crystal  space group  functional  lowest optical phonon at the zone centre (negative if imaginary) [cm⁻¹]
Ba2HfTiRh2Sb4  C222  DFT-PBEsol  39.62